Relaxed structures from a DFT study of interstitial Si near the interface of SiO2 on Si3N4

They can include metastable forms and reference structures, such as a clean host or a free molecule. Learned potentials proposed many of the starting structures, and made any amorphous part.

A periodic cell (H11N81O75Si98, charge +1, net moment 1 μB), relaxed in r2SCAN:
265
Lattice="11.3 0 0 0 11.3 0 0.0291 0.0511 25.4063" pbc="T T T"
O 6.294 10.145 0.13
Si 6.861 8.625 0.243
N 1.789 6.472 0.331
Si 3.204 9.74 0.306
O 10.499 10.589 0.331
O 8.986 5.907 0.368
N 10.712 7.867 0.427
Si 9.633 2.251 0.686
O 4.975 5.929 0.799
N 4.175 8.372 0.811
O 11.088 2.943 0.936
N 1.666 9.272 0.874
Si 1.155 2.009 1.059
Si 6.112 4.809 1.085
N 3.772 11.154 1.086
N 8.302 3.099 1.279
Si 3.475 3.829 1.317
Si 5.507 10.918 1.276
Si 10.008 6.616 1.402
N 6.265 1.045 1.611
O 2.558 2.536 1.671
N 5.084 3.518 1.724
N 9.265 0.873 1.837
N 6.622 7.966 1.828
Si 10.619 11.125 1.891
N 11.205 5.506 1.988
Si 1.527 6.132 1.953
Si 7.774 1.598 2.07
N 0.681 0.878 2.222
N 2.716 4.964 2.331
N 7.107 5.287 2.428
Si 5.026 8.42 2.369
Si 1.302 9.19 2.572
Si 5.519 2.162 2.72
Si 8.038 3.897 2.789
N 5.206 10.058 2.796
Si 7.398 6.928 2.944
N 9.154 7.108 2.894
H 10.269 9.049 2.948
N 10.981 9.768 2.863
Si 3.758 11.021 2.879
N 1.482 7.54 3.069
N 7.077 2.553 3.408
Si 10.988 4.606 3.436
H 3.634 6.876 3.465
N 2.388 10.178 3.507
N 4.31 1.264 3.632
N 0.889 3.422 3.74
N 9.5 3.839 3.718
N 4.406 7.485 3.687
Si 0.718 1.693 3.829
Si 2.392 4.24 3.845
H 9.723 1.827 4.065
N 10.476 1.28 4.452
Si 9.669 6.709 4.524
N 11.174 5.987 4.631
N 6.839 7.374 4.581
N 2.429 5.663 4.735
Si 1.353 6.913 4.714
N 1.965 1.136 4.913
N 3.447 3.518 4.989
Si 3.533 1.855 5.102
N 8.453 5.538 5.11
Si 5.255 7.199 5.148
Si 1.906 10.707 5.09
H 7.426 2.45 5.184
Si 9.048 4.001 5.436
N 0.343 10.392 5.67
Si 10.299 0.293 5.769
N 9.283 7.761 5.845
N 8.079 2.692 5.944
Si 7.801 6.827 5.915
Si 3.328 4.977 5.953
N 4.886 5.656 6.02
N 1.866 7.691 6.211
N 3.091 10.133 6.232
H 10.886 4.971 6.327
N 8.938 10.665 6.263
H 5.578 10.667 6.405
N 10.207 4.278 6.626
N 5.08 8.265 6.55
N 4.191 1.524 6.686
Si 3.369 8.513 6.786
Si 9.312 9.066 6.883
Si 4.305 11.118 6.956
N 10.756 0.838 7.307
N 2.312 5.158 7.377
Si 5.812 5.258 7.428
N 7.024 6.539 7.398
Si 0.379 10.624 7.372
Si 7.491 2.48 7.532
N 6.084 3.531 7.649
Si 1.85 6.78 7.731
N 7.713 9.149 7.743
Si 8.001 10.881 7.73
Si 6.348 8.121 7.831
N 6.824 0.858 7.915
N 10.78 9.272 7.948
N 1.658 0.192 8.145
Si 4.699 2.537 8.083
Si 10.281 3.789 8.218
N 0.619 3.151 8.257
N 3.185 7.68 8.324
Si 0.566 1.488 8.382
N 8.955 2.709 8.481
Si 1.988 4.051 8.629
N 4.248 10.828 8.694
N 3.293 3.072 8.893
N 4.924 5.526 8.855
N 0.608 6.931 8.943
Si 5.694 0.364 9.228
N 8.916 11.148 9.167
Si 0.256 8.583 9.288
Si 4.316 7.002 9.43
Si 2.627 10.948 9.424
Si 9.444 1.452 9.542
N 5.643 8.128 9.452
N 10.247 4.839 9.581
H 5.314 4.976 9.612
N 5.13 1.848 9.719
N 11.123 1.27 9.95
N 1.72 9.527 9.867
H 9.401 4.789 10.128
N 1.736 4.811 10.174
Si 0.272 5.717 10.197
N 6.507 10.642 10.295
Si 3.601 2.284 10.421
N 2.456 0.97 10.688
Si 8.098 11.179 10.653
Si 5.922 9.123 10.799
N 8.475 1.577 10.94
N 10.915 8.666 10.886
N 3.881 6.497 11.04
H 8.815 7.013 11.048
Si 0.685 0.887 11.348
Si 2.952 5.01 11.356
Si 1.177 9.203 11.449
N 3.677 3.454 11.737
N 11.203 6.235 11.839
Si 9.998 7.51 11.761
O 7.074 8.736 11.921
N 4.503 9.175 11.882
N 0.945 10.683 12.243
N 8.75 10.775 12.229
Si 3.764 7.643 12.309
Si 9.122 1.207 12.449
N 2.049 8.039 12.441
N 10.821 1.635 12.574
O 2.282 5.432 12.797
Si 1.17 6.603 12.947
O 5.556 4.749 12.983
Si 7.496 9.934 12.975
N 6.133 11.088 13.021
Si 4.692 10.235 13.218
Si 4.501 3.523 13.299
N 9.639 8.119 13.325
O 8.069 1.726 13.595
H 10.245 8.896 13.57
O 3.248 10.982 13.643
O 5.414 2.24 13.657
N 4.685 7.127 13.77
Si 1.568 10.709 13.793
Si 6.58 1.181 13.941
Si 5.998 5.972 13.94
O 7.468 6.711 13.892
Si 0.111 1.96 14.123
O 1.089 3.229 14.26
O 0.832 6.846 14.53
Si 8.441 7.884 14.515
O 1.02 0.68 14.559
N 7.589 9.389 14.617
O 3.556 3.703 14.653
O 1.186 9.433 14.671
N 4.884 9.662 14.944
O 10.226 2.093 15.189
Si 4.505 7.964 15.258
O 6.667 0.525 15.445
O 6.13 5.209 15.368
Si 2.167 3.397 15.479
Si 1.421 8.042 15.468
Si 3.776 11.151 15.596
Si 6.466 10.214 15.653
O 2.999 7.841 15.763
O 9.092 7.753 15.983
O 2.196 2.009 16.366
O 5.574 7.455 16.373
O 1.56 4.555 16.483
Si 10.217 1.992 16.797
Si 6.262 6.006 16.764
O 10.434 5.777 16.854
O 0.775 8.205 16.924
O 8.702 1.67 17.167
O 6.192 10.004 17.242
O 11.27 0.886 17.311
Si 9.25 6.783 17.275
Si 0.217 4.723 17.429
O 7.756 6.129 17.364
Si 1.572 0.905 17.475
O 10.705 3.344 17.491
O 1.859 10.577 17.632
O 5.385 5.176 17.788
Si 1.134 9.218 18.168
O 4.62 2.81 18.356
Si 7.939 1.854 18.568
O 7.215 3.302 18.6
Si 5.83 10.807 18.639
O 4.359 0.179 18.73
O 6.814 0.746 18.707
O 9.603 7.473 18.703
O 2.211 1.561 18.811
Si 5.727 3.932 18.756
O 10.997 9.665 18.755
O 0.548 5.147 18.935
Si 3.793 1.654 19.146
O 2.02 8.357 19.234
Si 9.907 8.813 19.59
O 9.02 1.538 19.715
O 8.496 9.56 19.781
O 5.993 9.866 19.944
O 5.675 4.607 20.209
O 3.794 6.548 20.234
Si 0.715 4.969 20.537
Si 2.468 7.453 20.527
O 3.937 2.125 20.681
O 1.832 3.809 20.711
Si 7.327 9.849 20.881
O 1.286 6.427 21.003
Si 4.794 5.609 21.123
O 10.551 8.721 21.083
Si 8.941 0.997 21.246
O 10.63 4.525 21.304
Si 3.114 3.238 21.523
O 7.631 11.339 21.491
O 10.208 0.053 21.577
O 2.873 8.465 21.733
O 3.952 4.541 22.013
O 5.771 6.534 21.988
O 7.232 8.716 22.027
O 8.929 2.4 22.055
Si 10.809 9.959 22.139
O 1.091 10.265 22.346
Si 10.019 3.535 22.481
O 2.627 2.425 22.802
Si 6.791 7.396 22.889
O 11.259 2.653 23.004
Si 2.167 9.223 22.966
O 8.079 6.481 23.274
O 10.103 9.484 23.504
Si 1.383 2.911 23.684
O 9.318 4.32 23.713
O 1.432 4.595 23.743
O 1.252 8.159 23.785
O 3.662 6.543 23.995
O 3.2 9.846 24.059
Si 8.315 5.363 24.442
N 6.096 7.78 24.401
Si 2.525 5.493 24.566
H 9.541 1.802 24.727
O 1.494 1.851 24.906
O 6.898 4.773 25.018
Si 4.682 7.167 25.134
Si 9.95 9.272 25.094
O 3.346 4.231 25.174
Si 1.066 7.993 25.378
O 8.433 8.88 25.357

A periodic cell (H11N81O75Si98, charge +2), relaxed in r2SCAN:
265
Lattice="11.3 0 0 0 11.3 0 0.0291 0.0511 25.4063" pbc="T T T"
O 6.293 10.151 0.13
Si 6.861 8.632 0.239
N 1.785 6.474 0.327
Si 3.206 9.744 0.307
O 10.495 10.595 0.321
O 8.996 5.902 0.369
N 10.71 7.872 0.421
Si 9.629 2.259 0.683
O 4.977 5.931 0.787
N 4.177 8.374 0.807
O 11.085 2.952 0.926
N 1.665 9.276 0.867
Si 1.152 2.018 1.058
Si 6.114 4.812 1.081
N 3.77 11.16 1.085
N 8.298 3.107 1.279
Si 3.474 3.835 1.319
Si 5.505 10.924 1.276
Si 10.007 6.622 1.406
N 6.262 1.051 1.611
O 2.554 2.544 1.672
N 5.083 3.523 1.721
N 9.261 0.879 1.829
N 6.622 7.973 1.825
Si 10.614 11.132 1.884
N 11.204 5.514 1.992
Si 1.525 6.138 1.952
Si 7.771 1.605 2.068
N 0.673 0.887 2.22
N 2.717 4.973 2.331
N 7.103 5.294 2.427
Si 5.024 8.426 2.368
Si 1.298 9.198 2.567
Si 5.516 2.169 2.72
Si 8.033 3.903 2.789
N 5.202 10.064 2.796
Si 7.392 6.935 2.947
N 9.148 7.113 2.9
H 10.264 9.057 2.943
N 10.976 9.776 2.856
Si 3.754 11.028 2.878
N 1.476 7.548 3.067
N 7.074 2.559 3.408
Si 10.981 4.618 3.44
H 3.628 6.886 3.465
N 2.381 10.187 3.506
N 4.303 1.274 3.632
N 0.881 3.432 3.74
N 9.491 3.852 3.722
N 4.401 7.495 3.688
Si 0.708 1.704 3.827
Si 2.385 4.25 3.844
H 9.711 1.833 4.063
N 10.466 1.292 4.454
Si 9.658 6.717 4.534
N 11.163 5.997 4.638
N 6.83 7.382 4.588
N 2.417 5.675 4.734
Si 1.34 6.924 4.711
N 1.954 1.147 4.912
N 3.436 3.53 4.993
Si 3.523 1.867 5.097
N 8.443 5.547 5.128
Si 1.894 10.719 5.085
H 7.415 2.456 5.187
Si 5.245 7.213 5.151
Si 9.037 4.007 5.438
N 0.33 10.404 5.673
Si 10.286 0.304 5.771
N 8.067 2.698 5.948
Si 7.788 6.838 5.928
N 9.272 7.77 5.859
Si 3.313 4.99 5.954
N 4.868 5.673 6.03
N 1.848 7.704 6.212
N 3.074 10.146 6.236
H 10.885 4.96 6.328
N 8.926 10.674 6.271
H 5.568 10.678 6.4
N 10.203 4.269 6.626
N 5.063 8.278 6.561
N 4.18 1.536 6.685
Si 3.351 8.525 6.786
Si 9.298 9.075 6.895
Si 4.295 11.13 6.948
N 10.739 0.847 7.316
N 2.286 5.173 7.379
Si 5.795 5.277 7.435
N 7.006 6.558 7.414
Si 0.368 10.634 7.372
Si 7.476 2.493 7.534
N 6.072 3.549 7.653
Si 1.826 6.796 7.731
Si 7.984 10.892 7.728
Si 6.325 8.14 7.846
N 7.695 9.163 7.757
N 6.809 0.87 7.92
N 10.771 9.289 7.965
Si 4.686 2.554 8.072
N 1.643 0.203 8.154
Si 10.265 3.792 8.221
N 0.6 3.155 8.282
N 3.159 7.695 8.328
Si 0.548 1.493 8.389
N 8.937 2.715 8.494
Si 1.969 4.064 8.627
N 4.237 10.845 8.692
N 3.279 3.089 8.887
N 4.906 5.545 8.865
N 0.596 6.955 8.964
Si 5.677 0.382 9.223
N 8.891 11.155 9.176
Si 0.254 8.61 9.304
Si 4.29 7.021 9.434
Si 2.624 10.961 9.42
N 5.6 8.162 9.476
Si 9.423 1.457 9.553
N 10.235 4.841 9.584
H 5.312 5.007 9.624
N 5.119 1.867 9.715
N 1.725 9.549 9.887
N 11.107 1.265 9.968
H 9.347 4.899 10.061
N 1.717 4.819 10.18
Si 0.252 5.729 10.197
N 6.465 10.666 10.318
Si 3.592 2.298 10.403
N 2.449 0.989 10.693
Si 8.061 11.179 10.65
Si 5.847 9.164 10.828
N 10.928 8.709 10.912
N 8.445 1.578 10.953
H 8.811 7.078 11.023
N 3.864 6.513 11.052
Si 0.694 0.88 11.345
Si 2.934 5.029 11.352
Si 1.203 9.209 11.469
N 3.692 3.474 11.728
N 11.173 6.25 11.842
Si 9.993 7.549 11.757
O 6.987 8.739 11.951
N 4.421 9.236 11.95
N 8.697 10.761 12.232
Si 3.758 7.651 12.333
N 1.029 10.692 12.293
Si 9.089 1.177 12.446
N 2.037 8.02 12.448
N 10.784 1.581 12.586
O 2.244 5.408 12.801
Si 1.15 6.604 12.937
O 5.646 4.728 12.955
Si 7.441 9.931 12.99
N 6.088 11.098 13.052
Si 4.556 3.547 13.238
N 9.639 8.17 13.318
Si 4.641 10.257 13.333
H 10.158 9.026 13.483
O 8.071 1.7 13.639
O 5.371 2.223 13.742
N 4.694 7.082 13.761
Si 6.041 5.973 13.922
O 7.5 6.73 13.898
Si 1.596 10.741 13.852
O 3.261 11.279 13.853
Si 6.582 1.163 13.959
Si 0.049 1.895 14.126
O 1.194 3.042 14.141
O 0.85 6.851 14.534
Si 8.454 7.923 14.519
O 3.601 3.737 14.629
N 7.585 9.416 14.638
O 0.802 0.55 14.678
O 1.538 9.428 14.738
N 4.863 9.589 14.936
O 10.248 2.286 15.219
Si 2.198 3.383 15.341
O 6.179 5.18 15.34
Si 4.542 7.925 15.26
O 6.551 0.51 15.468
Si 1.536 7.984 15.478
Si 3.846 0.765 15.588
Si 6.377 10.166 15.657
O 3.07 7.635 15.841
O 9.14 7.768 15.97
O 2.48 1.74 16.108
O 5.667 7.437 16.34
O 1.492 4.264 16.492
Si 6.337 5.988 16.732
Si 10.172 2.049 16.81
O 10.507 5.778 16.822
O 0.817 8.192 16.897
O 8.696 1.57 17.143
O 0.03 0.995 17.246
Si 9.31 6.789 17.247
O 7.835 6.096 17.332
O 6.178 9.978 17.258
Si 1.575 0.818 17.494
Si 0.174 4.665 17.465
O 1.925 10.542 17.519
O 10.541 3.369 17.625
O 5.453 5.168 17.763
Si 1.18 9.173 18.145
O 4.671 2.807 18.322
Si 7.944 1.81 18.557
O 7.263 3.28 18.571
Si 5.823 10.783 18.639
O 4.341 0.174 18.706
O 6.776 0.751 18.705
O 2.262 1.648 18.663
Si 5.788 3.934 18.74
O 9.68 7.492 18.665
O 11.065 9.689 18.727
O 0.612 5.127 18.918
Si 3.841 1.67 19.124
O 2.082 8.363 19.215
Si 9.948 8.835 19.566
O 9.04 1.486 19.681
O 8.521 9.558 19.751
O 6.003 9.865 19.952
O 5.708 4.592 20.193
O 3.826 6.537 20.227
Si 0.741 4.971 20.539
Si 2.51 7.451 20.527
O 3.922 2.116 20.654
O 1.855 3.807 20.701
Si 7.356 9.839 20.872
O 1.309 6.437 20.974
Si 4.832 5.599 21.117
O 10.591 8.741 21.053
Si 8.969 0.99 21.234
O 10.65 4.534 21.286
Si 3.127 3.238 21.529
O 7.662 11.329 21.477
O 10.243 0.057 21.561
O 2.896 8.466 21.727
O 8.953 2.411 22.006
O 3.99 4.525 21.998
O 5.803 6.525 21.977
O 7.263 8.704 22.009
Si 10.838 9.963 22.137
O 1.12 10.266 22.333
Si 10.033 3.543 22.469
O 2.638 2.42 22.798
Si 6.811 7.396 22.891
O 11.275 2.661 22.984
Si 2.186 9.221 22.968
O 8.098 6.486 23.278
O 10.12 9.484 23.49
Si 1.394 2.916 23.682
O 9.321 4.32 23.695
O 1.449 4.602 23.716
O 1.261 8.161 23.778
O 3.664 6.545 23.987
O 3.215 9.847 24.057
Si 8.324 5.362 24.443
N 6.098 7.788 24.391
Si 2.527 5.5 24.565
H 9.534 1.815 24.721
O 1.497 1.86 24.904
O 6.904 4.776 25.013
Si 4.685 7.172 25.128
Si 9.95 9.277 25.086
O 3.338 4.232 25.174
O 8.431 8.885 25.331
Si 1.065 7.997 25.374

A periodic cell (H11N81O75Si98, charge +2), relaxed in r2SCAN:
265
Lattice="11.3 0 0 0 11.3 0 0.0291 0.0511 25.4063" pbc="T T T"
O 6.296 10.154 0.138
Si 6.864 8.636 0.245
N 1.788 6.485 0.336
Si 3.207 9.746 0.319
O 10.493 10.593 0.311
O 8.994 5.904 0.361
N 10.708 7.871 0.415
Si 9.624 2.259 0.683
O 4.981 5.932 0.786
N 4.177 8.376 0.817
O 11.076 2.956 0.937
N 1.663 9.281 0.873
Si 1.143 2.02 1.056
Si 6.114 4.808 1.077
N 3.769 11.16 1.094
N 8.291 3.105 1.276
Si 3.47 3.833 1.313
Si 5.503 10.923 1.284
Si 10.006 6.619 1.403
N 6.257 1.052 1.613
O 2.551 2.54 1.658
N 5.079 3.521 1.717
N 9.256 0.875 1.821
N 6.626 7.975 1.828
Si 10.611 11.128 1.877
N 11.202 5.51 1.989
Si 1.522 6.136 1.956
Si 7.767 1.603 2.068
N 0.669 0.883 2.215
N 2.712 4.967 2.33
N 7.103 5.291 2.422
Si 5.027 8.425 2.374
Si 1.294 9.196 2.572
Si 5.511 2.168 2.721
Si 8.03 3.9 2.788
N 5.202 10.063 2.804
Si 7.393 6.93 2.945
N 9.149 7.107 2.897
H 10.258 9.056 2.947
N 10.971 9.773 2.851
Si 3.752 11.025 2.886
N 1.47 7.545 3.069
N 7.07 2.558 3.408
Si 10.978 4.608 3.437
H 3.627 6.881 3.459
N 2.378 10.182 3.51
N 4.299 1.271 3.634
N 0.878 3.422 3.735
N 9.489 3.839 3.719
N 4.4 7.487 3.686
Si 0.703 1.693 3.827
Si 2.382 4.241 3.843
H 9.707 1.823 4.065
N 10.46 1.278 4.454
Si 9.657 6.706 4.53
N 11.161 5.984 4.636
N 6.829 7.373 4.584
N 2.416 5.666 4.731
Si 1.336 6.913 4.711
N 1.949 1.137 4.913
N 3.431 3.518 4.993
Si 3.517 1.856 5.102
N 8.44 5.533 5.12
Si 5.244 7.199 5.147
Si 1.888 10.71 5.091
H 7.407 2.438 5.196
Si 9.029 3.992 5.435
N 0.323 10.394 5.672
Si 10.277 0.294 5.775
Si 7.788 6.825 5.921
N 9.269 7.759 5.855
N 8.062 2.68 5.953
Si 3.31 4.978 5.952
N 4.87 5.656 6.018
N 1.843 7.693 6.207
N 3.07 10.136 6.237
H 10.874 4.942 6.335
N 8.918 10.662 6.279
H 5.562 10.662 6.407
N 10.19 4.251 6.626
N 5.061 8.263 6.556
N 4.174 1.521 6.688
Si 3.347 8.513 6.78
Si 9.294 9.062 6.895
Si 4.29 11.117 6.956
N 10.729 0.831 7.32
N 2.28 5.156 7.375
Si 5.799 5.255 7.419
N 7.007 6.541 7.404
Si 0.36 10.622 7.372
Si 7.468 2.47 7.541
N 6.066 3.526 7.649
Si 1.821 6.78 7.724
Si 7.983 10.878 7.745
Si 6.326 8.122 7.837
N 7.695 9.147 7.766
N 6.799 0.847 7.933
N 10.763 9.275 7.962
Si 4.675 2.538 8.077
N 1.632 0.188 8.157
Si 10.25 3.772 8.221
N 0.585 3.137 8.277
N 3.155 7.682 8.317
Si 0.532 1.475 8.403
N 8.923 2.695 8.509
Si 1.955 4.043 8.62
N 4.23 10.826 8.699
N 4.907 5.524 8.841
N 3.264 3.071 8.886
N 0.589 6.937 8.95
Si 5.664 0.365 9.24
N 8.871 11.15 9.205
Si 0.251 8.591 9.296
Si 4.288 6.996 9.406
Si 2.61 10.947 9.428
N 5.603 8.138 9.466
Si 9.41 1.452 9.588
N 10.211 4.838 9.57
H 5.29 4.977 9.604
N 5.104 1.853 9.718
N 1.716 9.528 9.887
N 11.094 1.254 9.98
H 9.338 4.853 10.075
N 1.691 4.795 10.171
Si 0.235 5.712 10.181
Si 3.571 2.278 10.408
N 6.442 10.667 10.371
N 2.431 0.964 10.694
Si 8.05 11.176 10.682
Si 5.864 9.126 10.824
N 10.912 8.685 10.895
N 8.447 1.566 11.003
N 3.845 6.47 11.006
H 8.79 7.056 11.026
Si 2.911 4.994 11.34
Si 0.67 0.852 11.367
Si 1.178 9.204 11.47
N 3.67 3.459 11.717
Si 9.98 7.532 11.74
N 11.155 6.232 11.826
O 7.016 8.693 11.934
N 4.453 9.166 11.939
Si 3.744 7.607 12.263
N 0.956 10.662 12.303
N 8.685 10.741 12.257
N 2.037 7.997 12.432
Si 9.097 1.157 12.5
N 10.792 1.579 12.613
O 2.245 5.412 12.79
O 5.699 4.645 12.898
Si 1.131 6.584 12.915
Si 7.456 9.865 12.989
Si 4.547 3.502 13.229
N 6.074 10.958 13.207
N 9.631 8.182 13.299
Si 4.543 10.234 13.299
H 10.174 9.025 13.462
O 5.389 2.171 13.593
N 4.799 7.009 13.64
O 3.248 11.116 13.639
O 8.052 1.605 13.707
Si 6.135 5.876 13.837
Si 1.653 10.737 13.836
O 7.573 6.672 13.868
Si 6.528 1.138 13.991
Si 0.136 1.906 14.132
O 1.274 3.047 14.153
O 0.757 6.858 14.491
Si 8.494 7.875 14.518
O 3.662 3.747 14.618
O 0.876 0.553 14.671
N 7.558 9.339 14.652
O 1.55 9.41 14.734
Si 4.553 7.703 15.132
N 4.758 9.487 15.104
O 10.308 2.307 15.199
O 6.248 5.135 15.287
Si 2.291 3.3 15.402
Si 1.502 7.957 15.42
O 6.435 0.527 15.536
Si 6.356 10.198 15.521
O 3.05 7.463 15.643
O 9.172 7.76 15.972
O 2.437 1.88 16.253
O 5.631 7.343 16.315
O 1.577 4.382 16.431
Si 6.387 5.903 16.695
Si 10.262 2.086 16.791
O 10.556 5.792 16.809
O 0.921 8.187 16.897
Si 4.174 9.481 16.962
O 8.746 1.704 17.109
Si 9.354 6.769 17.244
O 5.883 10.014 17.233
O 0.046 0.987 17.252
O 7.869 6.076 17.304
Si 1.645 0.952 17.375
Si 0.288 4.7 17.418
O 1.923 10.612 17.474
O 10.668 3.397 17.606
O 5.49 5.11 17.721
Si 1.185 9.251 18.112
O 4.662 2.813 18.364
Si 8.02 1.845 18.533
O 6.925 0.68 18.557
O 2.226 1.595 18.746
O 7.253 3.257 18.66
O 9.684 7.483 18.667
O 11.036 9.698 18.659
O 4.381 0.229 18.815
Si 5.779 3.925 18.77
Si 5.847 10.88 18.755
O 0.672 5.184 18.892
Si 3.777 1.725 19.167
O 2.062 8.461 19.235
Si 9.974 8.836 19.547
O 9.09 1.481 19.663
O 8.538 9.542 19.756
O 6.047 9.877 19.975
O 5.693 4.662 20.183
O 3.814 6.601 20.199
Si 0.75 5.017 20.51
Si 2.492 7.51 20.519
O 3.926 2.175 20.692
O 1.856 3.853 20.715
Si 7.413 9.847 20.901
O 1.302 6.487 20.965
O 10.635 8.774 21.027
Si 4.813 5.667 21.103
Si 9.005 1.018 21.222
O 10.653 4.577 21.256
O 7.687 0.059 21.453
O 10.259 0.075 21.577
Si 3.124 3.299 21.552
O 2.905 8.497 21.734
O 8.965 2.446 21.971
O 3.98 4.6 21.999
O 5.79 6.599 21.951
O 7.296 8.733 22.045
Si 10.859 9.978 22.139
Si 10.045 3.581 22.44
O 1.133 10.291 22.357
O 2.652 2.479 22.825
Si 6.81 7.414 22.901
O 11.282 2.692 22.953
Si 2.196 9.238 22.983
O 8.084 6.484 23.269
O 10.124 9.477 23.476
Si 1.383 2.945 23.687
O 9.326 4.337 23.676
O 1.429 4.63 23.733
O 1.269 8.172 23.784
O 3.662 6.559 23.993
O 3.227 9.857 24.071
Si 8.321 5.363 24.436
N 6.096 7.796 24.397
Si 2.524 5.514 24.571
H 9.539 1.826 24.715
O 1.467 1.871 24.895
O 6.904 4.774 25.006
Si 4.684 7.177 25.136
Si 9.95 9.274 25.076
O 3.335 4.242 25.169
O 8.429 8.884 25.314
Si 1.065 8.003 25.379
